DFT results

Pd₂Te [No. 225] by r²SCAN → computed band-gap energy 0.0 eV
MoI₄F₂ [No. 139] by rev-vdW-DF2 → ρ 4.77 g/cm3, decomposition energy (negative if stable) 97 meV/atom, DOS(EF) 0.46 per eV per atom
(SCl₂)(Br₂) [No. 13] by r2SCAN+rVV10 → formation energy per atom -0.2 eV/atom
Lu₂CI₂ [No. 164] by r2SCAN+D4 → volume 26 Å^3/atom
Na2CaGeO4 [P213] by r²SCAN → volume 14 Å^3/atom
Ba3Ge3H2 [C2/m] by the learned potential PET-MAD, at its own relaxed structure and not DFT's → mean atomic volume of the MLFF-optimized structure 28.36 Å^3/atom, MLFF-predicted E_form after MLFF relaxation -0.657 eV/atom, ML-potential decomposition energy (negative if stable, all structures relaxed with the same potential) 21 meV/atom
KGaTe2 [I4/mcm] by r2SCAN+rVV10 → volume 31 Å^3/atom
RbCuZnI₆ [No. 3] by r2SCAN+rVV10 → ρ 4.48 g/cm3, decomposition energy (negative if stable) 83 meV/atom, cohesive energy per atom 2.31 eV/atom
Be(SeCN)₂ [No. 43] by r2SCAN+rVV10 → lowest zone-centre optical mode frequency 6 1/cm, highest zone-centre vibrational frequency including the LO shift 2218 1/cm
Mg₄P₂Te [No. 166] by HSE → computed smallest valence-to-conduction band separation at the same k-point 2.51 eV, ρ 3.20 g/cm3, decomposition energy (negative if stable) 42 meV/atom
Fe7GaN8 [F-43m] by r²SCAN → ρ 5.36 g/cm3, decomposition energy (negative if stable) 32 meV/atom, cohesive energy per atom 4.79 eV/atom
BaTe2 [I4/mcm] by rev-vdW-DF2 → formation energy per atom -1.2 eV/atom
KAlSi₂O₆ [No. 88] by r²SCAN → ε_inf 2.29; vs expt.: electronic permittivity = 2.27 (leucite, above 10^12 Hz)
Ag2CaGeS4 [I222] by r²SCAN → ρ 4.33 g/cm3, decomposition energy (negative if stable) 32 meV/atom, cohesive energy per atom 3.76 eV/atom
strontium aluminate [No. 4] by r2SCAN, of the electrons alone, at long wavelengths → refractive index 1.660, Δn 0.010; vs expt.: refractive index = 1.649 (at 589 nm, least principal value)
hafnium mononitride [No. 194] by r²SCAN → ρ 13.83 g/cm3, DOS(EF) 0.213 per eV per atom; vs expt.: HfN (Fm-3m): density = 13.7 g/cm³